Relaxed structures from a DFT study of Ge on Al's site next to interstitial N in AlN (P63mc)

They can include metastable forms, forms that only their symmetry keeps from distorting, and reference structures, such as a clean host or a free molecule. Many lattices were held, and may come from another functional. Learned potentials proposed many of the starting structures, and made any amorphous part.

A supercell with the defect (79 Al, 1 Ge and 81 N atoms, charge -1, net moment 1 μB), relaxed in HSE06:
161
Lattice="-12.4285 0 0 6.2142 -5.3817 9.9579 -1.5536 13.4542 0" pbc="T T T"
Al -9.303 1.82 0.019
Al -6.226 1.797 0.011
Al -3.121 1.789 0.036
Al -10.836 4.502 0.013
Al -1.557 4.477 0.013
Al -4.677 9.843 0.004
Al -1.558 9.869 0.001
Al -3.129 12.523 0.026
Al -12.442 12.553 0.005
Al -9.329 12.567 0.001
Al -6.215 12.564 0
N -1.123 1.177 0.321
Ge -11.99 2.052 0.254
N -1.58 -0.97 1.927
N -10.88 -0.879 1.908
N -7.77 -0.896 1.903
N -4.67 -0.901 1.906
N -9.281 1.79 1.929
N -6.221 1.797 1.911
N -3.181 1.808 1.939
N -10.853 4.528 1.924
N -7.763 4.482 1.897
N -4.657 4.49 1.9
N -1.537 4.479 1.919
N -9.31 7.187 1.896
N -6.213 7.168 1.894
N -3.105 7.173 1.901
N 0 7.177 1.897
N -4.674 9.843 1.905
N -10.878 9.866 1.899
N -7.767 9.865 1.895
N -1.552 9.866 1.898
Al -1.514 0.922 2.285
N 0.136 1.877 2.251
Al -7.747 0.896 2.506
Al -4.677 0.893 2.508
Al -9.318 3.589 2.502
Al -6.208 3.587 2.491
Al -3.107 3.582 2.504
Al -10.866 6.306 2.491
Al -7.764 6.273 2.477
Al -4.658 6.277 2.486
Al -1.553 6.281 2.493
Al -9.318 8.976 2.48
Al -6.22 8.958 2.484
Al -3.108 8.97 2.484
Al -0.007 8.969 2.481
Al -4.677 11.642 2.497
Al -10.88 11.664 2.479
Al -7.77 11.659 2.482
Al -1.562 11.663 2.499
Al -10.794 0.886 2.603
Al 0.034 3.67 2.604
N -1.557 0.895 4.34
N -9.322 -1.793 4.372
N -6.217 -1.794 4.384
N -3.116 -1.802 4.391
N 0.009 -1.797 4.396
N -7.755 0.899 4.405
N -4.669 0.895 4.405
N -9.319 3.59 4.406
N -6.211 3.588 4.396
N -3.103 3.6 4.405
N -7.764 6.27 4.371
N -4.658 6.279 4.387
N -1.557 6.29 4.397
N 1.549 6.289 4.385
N -9.322 8.97 4.381
N -6.218 8.963 4.385
N -3.108 8.97 4.384
N -0.012 8.966 4.374
N 1.603 0.874 4.477
N 0.004 3.646 4.478
Al -1.554 -0.877 4.942
Al -3.088 1.782 4.948
Al -0.005 1.792 4.917
Al -9.319 7.164 4.948
Al 1.537 9.869 4.944
Al -7.773 -0.898 4.97
Al -4.658 -0.897 4.972
Al 1.561 -0.915 5.009
Al -9.297 1.798 5.018
Al -6.206 1.793 4.993
Al -7.763 4.484 4.983
Al -4.658 4.485 4.985
Al -1.564 4.504 5.013
Al 1.569 4.506 5.015
Al -6.216 7.167 4.965
Al -3.111 7.182 4.982
Al -0.001 7.181 4.987
Al -7.767 9.868 4.961
Al -4.66 9.867 4.968
Al -1.558 9.867 4.98
N 3.078 -3.58 6.819
N -9.326 7.143 6.821
N -6.219 -3.59 6.864
N -3.105 -3.585 6.858
N -0.008 -3.591 6.877
N -7.779 -0.898 6.862
N -4.653 -0.896 6.862
N -1.546 -0.894 6.857
N 1.558 -0.91 6.9
N -6.211 1.791 6.893
N -3.103 1.796 6.868
N 0.003 1.792 6.857
N 3.122 1.798 6.908
N -7.765 4.482 6.884
N -4.663 4.486 6.885
N -1.562 4.496 6.904
N 1.564 4.486 6.902
N -6.22 7.163 6.857
N -3.115 7.179 6.885
N 0 7.178 6.888
Al 3.079 8.953 7.344
Al -6.215 -1.784 7.43
Al -3.096 -1.789 7.447
Al -1.546 0.898 7.445
Al -6.21 8.962 7.427
Al -0.005 -1.797 7.467
Al 3.111 -1.811 7.47
Al -7.762 0.887 7.483
Al -4.649 0.895 7.465
Al 1.552 0.896 7.454
Al -6.214 3.587 7.474
Al -3.109 3.585 7.468
Al 0 3.581 7.454
Al 3.112 3.59 7.486
Al -7.778 6.283 7.461
Al -4.668 6.281 7.474
Al -1.557 6.289 7.483
Al 1.555 6.279 7.489
Al -3.114 8.976 7.476
Al -0.004 8.978 7.483
N 4.316 -4.7 9.136
N -4.551 -4.546 9.292
N -3.073 -1.774 9.345
N -6.202 -1.655 9.294
N -1.554 -4.477 9.373
N 1.505 -4.477 9.378
N 0.005 -1.791 9.37
N 3.117 -1.806 9.369
N -4.641 0.915 9.369
N -1.548 0.9 9.358
N 1.557 0.892 9.364
N 4.658 0.896 9.381
N -6.217 3.588 9.373
N -3.108 3.592 9.369
N -0.01 3.57 9.362
N 3.107 3.584 9.382
N 1.522 6.225 9.381
N -7.777 6.281 9.362
N -4.666 6.271 9.376
N -1.564 6.283 9.378
Al 0.003 1.785 9.948
Al -1.552 4.486 9.948
Al -1.538 -0.889 9.95
Al 1.563 -0.904 9.953
Al -6.209 1.788 9.954
Al -3.095 1.802 9.951
Al 3.108 1.79 9.957
Al -4.661 4.482 9.955
